Relaxed structures from a DFT study of Cu substituting for Al at the coincidence interface of Al-terminated θ-CuAl2(001) with N-terminated WC-type TaN(0001)

They can include metastable forms and reference structures, such as a clean host or a free molecule. Learned potentials proposed many of the starting structures, and made any amorphous part.

A periodic cell (Al69Cu36N60Ta45), relaxed in r2SCAN with the first 48 atoms held:
210
Lattice="6.0007 6.0007 0 -12.0015 6.0007 0 1.5852 -1.3009 23.6396" pbc="T T T"
Al -7.888 7.92 0.048
Al -6.101 5.564 0.121
Cu -2.649 1.955 0.207
Cu -4.348 3.861 0.344
Cu -5.014 10.534 0.313
Cu 1.982 3.506 0.373
Ta 2.414 3.296 19.545
Ta -8.792 6.501 19.523
Ta 0.441 1.294 19.583
Ta -2.379 2.1 19.61
Ta -5.167 2.895 19.628
Ta -8.007 3.704 19.608
Ta -0.363 4.107 19.622
Ta 4.445 5.267 19.611
Ta -6.003 5.741 19.588
Ta 1.62 6.073 19.624
Ta -3.972 7.672 19.572
Ta -6.811 8.509 19.629
Ta -4.737 10.483 19.587
Ta -3.17 4.881 19.679
Ta -1.151 6.881 19.659
N 3.539 2.09 20.931
N -4.884 4.519 20.934
N -5.588 7.357 20.91
N 1.65 0.088 20.95
N -1.157 0.886 21.026
N -3.944 1.644 20.988
N 0.851 2.896 20.973
N -1.916 3.66 20.967
N 5.71 4.121 21.015
N 2.834 4.846 21.013
N -7.643 5.353 20.952
N 0.045 5.705 20.963
N -2.757 6.54 20.968
N -3.585 9.213 20.992
N -0.752 8.518 21.182
Al 0.135 -0.305 21.998
Al -0.708 2.571 22.012
Al -6.489 4.3 21.966
Al 3.184 6.413 22.008
Al -2.411 8.03 22.04
Al -5.239 8.851 21.987
Al 2.431 3.262 22.124
Cu -4.394 6.072 22.137
Al -8.789 6.513 22.086
Al 0.871 7.958 22.419
Cu -2.256 4.601 22.759
Al 0.235 5.35 22.809
Cu -0.275 2.593 0.229
Cu 0.576 7.702 0.592
Cu 4.327 4.405 0.708
Cu -1.968 4.689 0.659
Cu -8.532 5.199 0.705
Cu -5.411 8.008 0.734
Al -10.398 6.842 1.047
Al 2.276 5.913 1.399
Al -3.282 8.954 1.644
Al -3.913 6.07 1.683
Al -1.095 0.725 1.828
Al -1.299 6.958 2.023
Al 0.154 4.247 2.139
Al -6.01 3.798 2.192
Al -3.097 2.757 2.317
Al -7.198 6.76 2.303
Al 3.059 2.766 2.429
Al -5.978 9.94 2.434
Cu 0.783 1.913 3.115
Cu -8.132 4.641 3.115
Cu -2.143 4.876 3.103
Cu 0.832 7.63 3.122
Cu 3.891 4.87 3.247
Cu -5.104 7.727 3.157
Al -9.28 6.74 4.286
Al -1.202 2.769 4.378
Al -4.277 3.851 4.409
Al -3.116 6.85 4.372
Al 2.871 6.802 4.408
Al -4.156 9.807 4.393
Al -6.12 5.695 4.482
Al -0.136 5.757 4.507
Al 5.881 5.808 4.483
Al -7.284 8.681 4.534
Al -1.209 8.699 4.46
Al 1.752 3.854 4.594
Cu -8.208 4.812 5.515
Cu -2.204 4.832 5.501
Cu -5.154 7.796 5.526
Cu 0.814 7.773 5.638
Cu 0.763 1.779 5.731
Cu 3.853 4.792 5.745
Al -3.184 2.874 6.57
Al -4.226 5.739 6.682
Al -10.196 5.755 6.733
Al -6.076 9.777 6.73
Al -1.373 0.928 6.8
Al -6.194 3.828 6.759
Al -0.243 3.847 6.751
Al 1.755 5.707 6.79
Al -1.239 6.838 6.806
Al -7.221 6.856 6.756
Al -3.133 8.785 6.802
Al 2.838 2.681 6.862
Cu -8.216 4.813 7.925
Cu -5.135 7.797 7.919
Cu -2.156 4.834 8.009
Al 3.909 4.727 8.318
Al 0.947 7.791 8.291
Al 0.657 1.764 8.399
Cu -4.404 4.094 8.704
Al -2.354 2.564 9.004
Al -6.177 5.807 9.076
Al -3.364 6.672 9.08
Al -8.863 6.81 9.072
Al -5.342 10.877 9.095
Cu -6.975 8.619 9.234
Cu -0.9 9.204 9.191
Cu -0.193 4.018 9.296
Cu 1.911 5.849 9.327
Cu -0.906 6.598 9.33
Cu -3.514 9.195 9.345
Cu 2.371 3.19 9.354
Cu -1.148 0.57 9.47
Al -9.243 4.929 11.248
Al -2.27 8.026 11.202
Al 2.027 1.635 11.333
Al -0.828 2.501 11.331
Al 4.092 3.702 11.266
Al -6.314 4.099 11.332
Al 1.265 4.455 11.264
Al -1.508 5.203 11.266
Al -7.183 6.916 11.283
Al 0.524 7.225 11.254
Al -5.212 8.963 11.257
Al -4.379 6.032 11.359
Al 3.212 6.55 11.355
N 0.843 2.856 12.326
N 2.867 4.861 12.33
N -7.583 5.274 12.307
N -2.738 6.472 12.336
N -5.551 7.305 12.302
N -0.741 8.461 12.331
N -3.549 9.273 12.341
N -1.229 0.955 12.415
N -1.909 3.713 12.398
N -4.821 4.536 12.404
N 0.062 5.664 12.379
N -10.305 6.09 12.397
N 2.007 7.632 12.397
N -8.356 8.08 12.357
N -6.377 10.023 12.394
Ta 0.422 1.264 13.773
Ta -2.392 2.113 13.791
Ta -5.15 2.886 13.779
Ta 2.442 3.28 13.809
Ta -0.355 4.083 13.828
Ta -3.165 4.871 13.781
Ta 4.456 5.295 13.77
Ta -5.973 5.692 13.815
Ta 1.639 6.074 13.828
Ta -8.761 6.479 13.815
Ta -1.158 6.88 13.818
Ta -3.957 7.691 13.801
Ta -6.761 8.481 13.815
Ta -1.969 9.68 13.8
Ta -4.779 10.499 13.765
N 1.627 0.084 15.229
N -1.176 0.893 15.236
N 3.63 2.093 15.246
N 0.83 2.878 15.242
N 5.634 4.091 15.233
N -4.768 4.489 15.241
N 2.844 4.889 15.244
N -7.57 5.276 15.246
N -2.766 6.483 15.249
N -5.559 7.292 15.248
N -0.763 8.488 15.248
N -3.567 9.288 15.238
N -3.977 1.69 15.252
N -1.971 3.698 15.253
N 0.028 5.694 15.267
Ta 0.426 1.286 16.682
Ta -2.371 2.09 16.705
Ta -5.169 2.888 16.711
Ta 2.431 3.291 16.684
Ta -7.963 3.68 16.699
Ta -0.371 4.089 16.712
Ta -3.168 4.887 16.718
Ta 4.435 5.29 16.692
Ta -5.966 5.687 16.7
Ta 1.634 6.091 16.713
Ta -8.77 6.484 16.678
Ta -1.165 6.888 16.722
Ta -3.963 7.681 16.696
Ta -6.767 8.491 16.698
Ta -4.768 10.485 16.683
N 1.616 0.091 18.103
N -1.174 0.889 18.124
N -3.976 1.698 18.148
N 3.625 2.1 18.103
N 0.822 2.887 18.113
N 5.631 4.093 18.13
N 2.838 4.897 18.126
N -7.577 5.29 18.115
N -5.586 7.305 18.116
N -3.569 9.288 18.119
N -1.98 3.696 18.154
N -4.774 4.495 18.154
N 0.027 5.699 18.151
N -2.762 6.476 18.154
N -0.77 8.496 18.151

A periodic cell (Al69Cu36N60Ta45), relaxed in r2SCAN with the first 48 atoms held:
210
Lattice="6.0007 6.0007 0 -12.0015 6.0007 0 1.5852 -1.3009 23.6396" pbc="T T T"
Al -7.888 7.92 0.048
Al -6.101 5.564 0.121
Cu -2.649 1.955 0.207
Cu -4.348 3.861 0.344
Cu -5.014 10.534 0.313
Cu 1.982 3.506 0.373
Ta 2.414 3.296 19.545
Ta -8.792 6.501 19.523
Ta 0.441 1.294 19.583
Ta -2.379 2.1 19.61
Ta -5.167 2.895 19.628
Ta -8.007 3.704 19.608
Ta -0.363 4.107 19.622
Ta 4.445 5.267 19.611
Ta -6.003 5.741 19.588
Ta 1.62 6.073 19.624
Ta -3.972 7.672 19.572
Ta -6.811 8.509 19.629
Ta -4.737 10.483 19.587
Ta -3.17 4.881 19.679
Ta -1.151 6.881 19.659
N 3.539 2.09 20.931
N -4.884 4.519 20.934
N -5.588 7.357 20.91
N 1.65 0.088 20.95
N -1.157 0.886 21.026
N -3.944 1.644 20.988
N 0.851 2.896 20.973
N -1.916 3.66 20.967
N 5.71 4.121 21.015
N 2.834 4.846 21.013
N -7.643 5.353 20.952
N 0.045 5.705 20.963
N -2.757 6.54 20.968
N -3.585 9.213 20.992
N -0.752 8.518 21.182
Al 0.135 -0.305 21.998
Al -0.708 2.571 22.012
Al -6.489 4.3 21.966
Al 3.184 6.413 22.008
Al -2.411 8.03 22.04
Al -5.239 8.851 21.987
Al 2.431 3.262 22.124
Cu -4.394 6.072 22.137
Al -8.789 6.513 22.086
Al 0.871 7.958 22.419
Cu -2.256 4.601 22.759
Al 0.235 5.35 22.809
Cu -0.273 2.601 0.228
Cu 0.587 7.695 0.608
Cu 4.346 4.391 0.711
Cu -1.962 4.686 0.667
Cu -8.521 5.168 0.709
Cu -5.394 7.988 0.745
Al -10.374 6.834 1.026
Al 2.299 5.912 1.41
Al -3.912 6.038 1.709
Al -3.271 8.939 1.675
Al -1.068 0.715 1.804
Al -1.292 6.944 2.047
Al 0.164 4.248 2.144
Al -5.977 3.786 2.219
Al -3.097 2.744 2.324
Al -7.178 6.745 2.311
Al -8.902 8.75 2.432
Al -5.956 9.904 2.44
Cu 0.816 1.904 3.077
Cu -8.113 4.632 3.134
Cu -2.119 4.853 3.127
Cu 0.845 7.591 3.149
Cu 3.924 4.865 3.226
Cu -5.088 7.704 3.185
Al -9.228 6.74 4.331
Al -1.165 2.741 4.369
Al -4.258 3.815 4.438
Al -3.1 6.813 4.401
Al 2.893 6.772 4.42
Al -4.144 9.791 4.426
Al -6.1 5.676 4.502
Al -0.097 5.703 4.549
Al 5.934 5.76 4.483
Al -1.192 8.676 4.474
Al 1.802 3.847 4.598
Al -7.253 8.697 4.589
Cu -8.193 4.793 5.539
Cu -2.168 4.774 5.525
Cu 0.829 1.758 5.636
Cu -5.142 7.781 5.561
Cu 3.901 4.788 5.724
Cu 0.836 7.728 5.661
Al -3.123 2.795 6.588
Al -1.234 0.881 6.739
Al -4.216 5.688 6.689
Al -0.148 3.713 6.808
Al -6.209 3.807 6.768
Al -10.221 5.786 6.791
Al -7.212 6.846 6.78
Al -1.249 6.763 6.809
Al -3.14 8.773 6.779
Al 2.826 2.751 6.903
Al 1.889 5.618 6.853
Al -6.122 9.798 6.888
Cu -2.125 4.691 8.009
Cu -8.248 4.791 7.979
Cu -5.109 7.759 7.968
Al 0.93 7.731 8.217
Cu -4.38 4.011 8.685
Al 0.485 1.455 8.88
Al 4.256 5.147 8.856
Al -2.312 2.179 8.996
Al -8.854 6.868 9.044
Cu -5.029 10.778 9.044
Al -6.151 5.745 9.077
Al -3.336 6.521 9.086
Cu -6.998 8.689 9.169
Cu -0.816 9.176 9.204
Cu 2.375 3.284 9.292
Cu -0.206 3.918 9.309
Cu 1.827 5.832 9.325
Cu -0.888 6.53 9.318
Cu -3.362 9.005 9.298
Al -9.192 4.886 11.132
Al -5.177 8.926 11.129
Al 4.001 3.685 11.234
Al 5.996 5.728 11.183
Al -7.188 6.921 11.235
Al 0.512 7.239 11.243
Al -2.255 8 11.204
Al 2.009 1.716 11.279
Al -0.828 2.551 11.286
Al -6.31 4.102 11.329
Al 1.237 4.473 11.272
Al -1.528 5.205 11.264
Al 3.167 6.548 11.269
Al -4.392 6.027 11.354
N -1.179 0.895 12.299
N -7.602 5.284 12.29
N -10.381 6.089 12.3
N -2.748 6.476 12.344
N -5.565 7.324 12.28
N -8.369 8.086 12.34
N -0.747 8.465 12.338
N -3.566 9.289 12.322
N -6.374 10.101 12.289
N 0.835 2.876 12.365
N -1.914 3.709 12.4
N -4.828 4.539 12.409
N 2.848 4.873 12.356
N 0.048 5.672 12.386
N 2.009 7.629 12.393
Ta 0.419 1.288 13.799
Ta -2.393 2.108 13.77
Ta -5.154 2.889 13.776
Ta 2.436 3.285 13.813
Ta -0.363 4.087 13.831
Ta -3.172 4.874 13.78
Ta 4.429 5.296 13.795
Ta -5.986 5.703 13.802
Ta 1.633 6.081 13.826
Ta -8.779 6.484 13.784
Ta -1.165 6.884 13.82
Ta -3.967 7.7 13.785
Ta -6.766 8.499 13.783
Ta -1.978 9.687 13.786
Ta -4.773 10.492 13.77
N 1.622 0.088 15.22
N -1.182 0.897 15.233
N -3.976 1.696 15.241
N 3.632 2.091 15.223
N 0.826 2.886 15.244
N -1.98 3.695 15.243
N 5.629 4.095 15.223
N -4.777 4.496 15.233
N 2.836 4.893 15.245
N -7.582 5.287 15.227
N -2.775 6.489 15.242
N -5.572 7.302 15.228
N -0.77 8.495 15.24
N -3.574 9.293 15.223
N 0.022 5.699 15.266
Ta 0.422 1.289 16.687
Ta -2.375 2.093 16.701
Ta -5.174 2.893 16.707
Ta 2.429 3.292 16.686
Ta -7.967 3.685 16.693
Ta -0.376 4.093 16.714
Ta -3.174 4.891 16.715
Ta 4.432 5.293 16.696
Ta -5.971 5.691 16.692
Ta 1.629 6.095 16.713
Ta -8.773 6.487 16.67
Ta -1.171 6.892 16.72
Ta -3.968 7.685 16.69
Ta -6.77 8.494 16.688
Ta -4.771 10.487 16.682
N 1.615 0.093 18.099
N -1.177 0.891 18.123
N -3.978 1.7 18.144
N 3.624 2.1 18.096
N 0.82 2.889 18.112
N 5.629 4.094 18.125
N -4.778 4.497 18.149
N 2.836 4.899 18.124
N -7.58 5.293 18.109
N 0.024 5.7 18.149
N -5.589 7.308 18.11
N -0.772 8.499 18.146
N -3.571 9.29 18.113
N -1.983 3.697 18.151
N -2.766 6.478 18.15

A periodic cell (Al69Cu36N60Ta45), relaxed in r2SCAN with the first 48 atoms held:
210
Lattice="6.0007 6.0007 0 -12.0015 6.0007 0 1.5852 -1.3009 23.6396" pbc="T T T"
Al -7.888 7.92 0.048
Al -6.101 5.564 0.121
Cu -2.649 1.955 0.207
Cu -4.348 3.861 0.344
Cu -5.014 10.534 0.313
Cu 1.982 3.506 0.373
Ta 2.414 3.296 19.545
Ta -8.792 6.501 19.523
Ta 0.441 1.294 19.583
Ta -2.379 2.1 19.61
Ta -5.167 2.895 19.628
Ta -8.007 3.704 19.608
Ta -0.363 4.107 19.622
Ta 4.445 5.267 19.611
Ta -6.003 5.741 19.588
Ta 1.62 6.073 19.624
Ta -3.972 7.672 19.572
Ta -6.811 8.509 19.629
Ta -4.737 10.483 19.587
Ta -3.17 4.881 19.679
Ta -1.151 6.881 19.659
N 3.539 2.09 20.931
N -4.884 4.519 20.934
N -5.588 7.357 20.91
N 1.65 0.088 20.95
N -1.157 0.886 21.026
N -3.944 1.644 20.988
N 0.851 2.896 20.973
N -1.916 3.66 20.967
N 5.71 4.121 21.015
N 2.834 4.846 21.013
N -7.643 5.353 20.952
N 0.045 5.705 20.963
N -2.757 6.54 20.968
N -3.585 9.213 20.992
N -0.752 8.518 21.182
Al 0.135 -0.305 21.998
Al -0.708 2.571 22.012
Al -6.489 4.3 21.966
Al 3.184 6.413 22.008
Al -2.411 8.03 22.04
Al -5.239 8.851 21.987
Al 2.431 3.262 22.124
Cu -4.394 6.072 22.137
Al -8.789 6.513 22.086
Al 0.871 7.958 22.419
Cu -2.256 4.601 22.759
Al 0.235 5.35 22.809
Cu -0.27 2.601 0.237
Cu 0.58 7.699 0.606
Cu 4.336 4.39 0.703
Cu -1.964 4.685 0.667
Cu -8.523 5.163 0.708
Cu -5.396 7.981 0.747
Al -10.373 6.83 1.019
Al 2.291 5.916 1.393
Al -3.91 6.044 1.706
Al -3.279 8.935 1.669
Al -1.075 0.706 1.786
Al -1.296 6.943 2.045
Al 0.157 4.262 2.144
Al -5.97 3.797 2.228
Al -3.105 2.742 2.326
Al -7.179 6.734 2.312
Al -8.91 8.739 2.425
Al -5.981 9.878 2.434
Cu 0.799 1.911 3.053
Cu -8.117 4.619 3.134
Cu -2.13 4.854 3.126
Cu 0.837 7.594 3.148
Cu 3.907 4.859 3.211
Cu -5.094 7.697 3.193
Al -9.261 6.708 4.271
Al -1.173 2.738 4.363
Al -4.268 3.821 4.448
Al 5.914 5.776 4.448
Al -3.107 6.814 4.407
Al 2.887 6.77 4.418
Al -4.158 9.796 4.415
Al -6.12 5.68 4.526
Al -0.102 5.706 4.549
Al -1.195 8.674 4.48
Al 1.792 3.84 4.595
Al -7.293 8.654 4.585
Cu -8.205 4.794 5.548
Cu -2.175 4.772 5.523
Cu 0.818 1.763 5.617
Cu -5.166 7.784 5.573
Cu 3.88 4.783 5.695
Cu 0.835 7.729 5.66
Al -3.1 2.767 6.58
Al -4.223 5.698 6.684
Al -1.201 0.84 6.765
Al -0.154 3.711 6.799
Al -6.22 3.814 6.772
Al -10.151 5.867 6.758
Al -7.254 6.846 6.848
Al -1.257 6.764 6.81
Al -3.153 8.776 6.762
Al -6.169 9.794 6.804
Al 2.809 2.736 6.945
Al 1.888 5.609 6.856
Cu -2.123 4.681 7.995
Cu -8.268 4.759 8.008
Cu -5.102 7.791 7.991
Al 0.939 7.727 8.201
Cu -4.386 4.015 8.65
Al 0.598 1.521 8.835
Al 4.218 5.138 8.864
Al -2.279 2.18 8.992
Al -4.902 10.635 8.962
Al -6.185 5.753 9.088
Al -3.363 6.448 9.101
Cu -8.917 6.812 9.123
Cu -7.035 8.67 9.159
Cu -0.755 9.179 9.217
Cu 2.393 3.324 9.3
Cu -0.202 3.942 9.306
Cu 1.807 5.839 9.331
Cu -0.907 6.554 9.317
Cu -3.244 8.899 9.288
Al -9.165 4.884 11.138
Al 2.036 1.708 11.232
Al 4.012 3.693 11.236
Al 5.989 5.734 11.195
Al -7.202 6.933 11.204
Al 0.519 7.237 11.24
Al -2.238 7.98 11.224
Al -5.169 8.902 11.157
Al -0.821 2.556 11.284
Al -6.307 4.104 11.34
Al 1.25 4.468 11.276
Al -1.524 5.207 11.264
Al 3.171 6.556 11.266
Al -4.395 6.026 11.367
N -1.175 0.9 12.299
N -7.598 5.287 12.29
N -10.376 6.089 12.288
N -5.566 7.32 12.289
N -8.365 8.088 12.334
N -0.742 8.467 12.344
N -3.563 9.29 12.321
N -6.366 10.102 12.295
N 0.842 2.872 12.355
N -1.91 3.711 12.4
N -4.824 4.538 12.415
N 2.854 4.88 12.359
N 0.051 5.673 12.386
N -2.747 6.474 12.353
N 2.012 7.632 12.394
Ta 0.425 1.29 13.794
Ta -2.389 2.11 13.77
Ta -5.151 2.889 13.78
Ta 2.439 3.285 13.809
Ta -0.359 4.088 13.829
Ta -3.169 4.874 13.784
Ta 4.433 5.298 13.796
Ta -5.985 5.704 13.804
Ta 1.637 6.082 13.826
Ta -8.777 6.487 13.779
Ta -1.161 6.884 13.824
Ta -3.965 7.7 13.791
Ta -6.764 8.499 13.784
Ta -1.977 9.688 13.789
Ta -4.77 10.495 13.771
N 1.624 0.089 15.218
N -1.178 0.898 15.233
N -3.973 1.697 15.242
N 3.633 2.092 15.222
N 0.829 2.886 15.242
N -1.977 3.695 15.244
N 5.632 4.096 15.223
N -4.775 4.497 15.235
N 2.838 4.893 15.244
N -7.581 5.288 15.228
N -2.772 6.489 15.245
N -5.571 7.303 15.23
N -0.768 8.495 15.243
N -3.572 9.295 15.225
N 0.026 5.699 15.267
Ta 0.424 1.289 16.685
Ta -2.373 2.093 16.701
Ta -5.172 2.893 16.709
Ta 2.431 3.293 16.685
Ta -7.966 3.685 16.694
Ta -0.374 4.093 16.713
Ta -3.172 4.891 16.716
Ta 4.434 5.294 16.696
Ta -5.97 5.692 16.693
Ta 1.631 6.096 16.714
Ta -8.772 6.488 16.668
Ta -1.169 6.892 16.722
Ta -3.967 7.686 16.691
Ta -6.769 8.494 16.689
Ta -4.77 10.488 16.682
N 1.616 0.093 18.099
N -1.175 0.891 18.122
N -3.977 1.7 18.145
N 3.625 2.1 18.096
N 0.821 2.89 18.111
N 5.63 4.094 18.125
N 2.837 4.899 18.124
N -7.579 5.294 18.109
N 0.025 5.7 18.149
N -5.589 7.308 18.111
N -0.772 8.499 18.147
N -3.57 9.29 18.114
N -1.982 3.697 18.151
N -4.777 4.497 18.15
N -2.765 6.478 18.151

A periodic cell (Al69Cu36N60Ta45), relaxed in r2SCAN with the first 48 atoms held:
210
Lattice="6.0007 6.0007 0 -12.0015 6.0007 0 1.5852 -1.3009 23.6396" pbc="T T T"
Al -7.888 7.92 0.048
Al -6.101 5.564 0.121
Cu -2.649 1.955 0.207
Cu -4.348 3.861 0.344
Cu -5.014 10.534 0.313
Cu 1.982 3.506 0.373
Ta 2.414 3.296 19.545
Ta -8.792 6.501 19.523
Ta 0.441 1.294 19.583
Ta -2.379 2.1 19.61
Ta -5.167 2.895 19.628
Ta -8.007 3.704 19.608
Ta -0.363 4.107 19.622
Ta 4.445 5.267 19.611
Ta -6.003 5.741 19.588
Ta 1.62 6.073 19.624
Ta -3.972 7.672 19.572
Ta -6.811 8.509 19.629
Ta -4.737 10.483 19.587
Ta -3.17 4.881 19.679
Ta -1.151 6.881 19.659
N 3.539 2.09 20.931
N -4.884 4.519 20.934
N -5.588 7.357 20.91
N 1.65 0.088 20.95
N -1.157 0.886 21.026
N -3.944 1.644 20.988
N 0.851 2.896 20.973
N -1.916 3.66 20.967
N 5.71 4.121 21.015
N 2.834 4.846 21.013
N -7.643 5.353 20.952
N 0.045 5.705 20.963
N -2.757 6.54 20.968
N -3.585 9.213 20.992
N -0.752 8.518 21.182
Al 0.135 -0.305 21.998
Al -0.708 2.571 22.012
Al -6.489 4.3 21.966
Al 3.184 6.413 22.008
Al -2.411 8.03 22.04
Al -5.239 8.851 21.987
Al 2.431 3.262 22.124
Cu -4.394 6.072 22.137
Al -8.789 6.513 22.086
Al 0.871 7.958 22.419
Cu -2.256 4.601 22.759
Al 0.235 5.35 22.809
Cu -0.268 2.609 0.243
Cu 0.585 7.697 0.607
Cu 4.342 4.392 0.698
Cu -1.965 4.69 0.666
Cu -8.516 5.168 0.706
Cu -5.38 7.983 0.735
Al -10.357 6.832 1.008
Al 2.305 5.926 1.401
Al -3.909 6.035 1.709
Al -3.267 8.943 1.663
Al -1.055 0.7 1.755
Al 0.161 4.295 2.127
Al -1.292 6.959 2.053
Al -5.942 3.8 2.237
Al -3.084 2.752 2.326
Al -7.158 6.746 2.302
Al -8.883 8.756 2.409
Al -5.968 9.885 2.426
Cu 0.812 1.944 3.01
Cu -8.094 4.629 3.123
Cu -2.109 4.864 3.129
Cu 0.858 7.594 3.15
Cu 3.924 4.875 3.202
Cu -5.072 7.705 3.181
Al -9.23 6.731 4.247
Al -1.15 2.761 4.359
Al 5.927 5.805 4.413
Al -3.082 6.821 4.403
Al 2.917 6.792 4.421
Al -4.144 9.809 4.398
Al -4.238 3.818 4.458
Al -6.083 5.679 4.498
Al -1.172 8.681 4.477
Al 1.816 3.889 4.55
Al -0.09 5.718 4.559
Al -7.263 8.676 4.558
Cu -8.19 4.808 5.527
Cu -2.153 4.778 5.53
Cu 0.863 1.794 5.553
Cu -5.128 7.792 5.555
Cu 3.911 4.819 5.685
Cu 0.86 7.736 5.668
Al -3.052 2.754 6.58
Al -4.198 5.71 6.687
Al -10.209 5.846 6.692
Al -1.068 0.844 6.806
Al -0.118 3.684 6.819
Al -6.198 3.825 6.764
Al -1.241 6.785 6.813
Al -7.195 6.864 6.777
Al -3.133 8.798 6.761
Al -6.165 9.792 6.781
Al 2.824 2.791 6.866
Al 1.92 5.618 6.864
Cu -2.089 4.7 8
Cu -8.262 4.826 7.969
Cu -5.09 7.816 7.983
Al 0.974 7.747 8.209
Cu -4.349 4.032 8.66
Al 4.212 5.195 8.89
Al -4.947 10.652 8.948
Al -2.182 2.203 8.98
Al -8.951 6.907 9.006
Al -6.147 5.766 9.072
Al -3.339 6.492 9.095
Cu -7.026 8.726 9.148
Cu 0.351 1.193 9.155
Cu -6.752 3.212 9.188
Cu 2.354 3.305 9.27
Cu -0.183 3.919 9.317
Cu 1.795 5.833 9.333
Cu -0.88 6.567 9.319
Cu -3.242 8.969 9.297
Al 1.986 1.714 11.25
Al 3.993 3.69 11.227
Al -9.176 4.877 11.175
Al 5.973 5.726 11.222
Al -7.199 6.922 11.22
Al 0.516 7.238 11.249
Al -2.229 7.972 11.209
Al -5.164 8.903 11.161
Al -0.821 2.552 11.286
Al -6.308 4.101 11.331
Al 1.237 4.473 11.279
Al -1.519 5.199 11.254
Al 3.163 6.554 11.265
Al -4.388 6.023 11.36
N -1.186 0.898 12.309
N -7.599 5.285 12.294
N -10.384 6.086 12.302
N -5.568 7.319 12.282
N -8.376 8.084 12.329
N -0.745 8.466 12.343
N -3.571 9.288 12.334
N -6.374 10.097 12.294
N 0.834 2.874 12.363
N -1.913 3.709 12.402
N -4.828 4.539 12.411
N 2.845 4.874 12.36
N 0.046 5.673 12.391
N -2.748 6.474 12.35
N 2.009 7.631 12.396
Ta 0.418 1.288 13.801
Ta -2.393 2.109 13.773
Ta -5.155 2.889 13.779
Ta 2.434 3.283 13.812
Ta -0.364 4.087 13.832
Ta -3.171 4.873 13.782
Ta 4.425 5.295 13.799
Ta -5.988 5.703 13.804
Ta 1.633 6.08 13.828
Ta -8.782 6.486 13.783
Ta -1.165 6.883 13.824
Ta -3.968 7.698 13.791
Ta -6.77 8.498 13.783
Ta -1.979 9.686 13.791
Ta -4.776 10.492 13.778
N 1.621 0.088 15.222
N -1.183 0.896 15.236
N -3.977 1.696 15.243
N 3.63 2.09 15.223
N 0.825 2.885 15.245
N -1.981 3.695 15.245
N 5.627 4.094 15.226
N -4.778 4.496 15.234
N 2.834 4.891 15.246
N -7.583 5.287 15.229
N -2.776 6.488 15.245
N -5.574 7.302 15.23
N -0.771 8.495 15.243
N -3.575 9.293 15.227
N 0.022 5.698 15.268
Ta 0.422 1.288 16.688
Ta -2.376 2.093 16.703
Ta -5.174 2.893 16.709
Ta 2.428 3.292 16.686
Ta -7.968 3.685 16.695
Ta -0.377 4.092 16.715
Ta -3.175 4.89 16.716
Ta 4.431 5.293 16.698
Ta -5.972 5.691 16.693
Ta 1.628 6.095 16.715
Ta -8.774 6.487 16.67
Ta -1.171 6.892 16.722
Ta -3.969 7.685 16.692
Ta -6.771 8.493 16.689
Ta -4.773 10.487 16.685
N 1.615 0.093 18.1
N -1.177 0.891 18.123
N -3.978 1.7 18.145
N 3.624 2.099 18.097
N 0.82 2.889 18.112
N 5.628 4.093 18.126
N -4.778 4.497 18.15
N 2.835 4.898 18.125
N -7.58 5.293 18.11
N -5.59 7.307 18.111
N -0.773 8.499 18.147
N -3.571 9.29 18.114
N -1.983 3.697 18.152
N 0.024 5.7 18.15
N -2.766 6.478 18.151
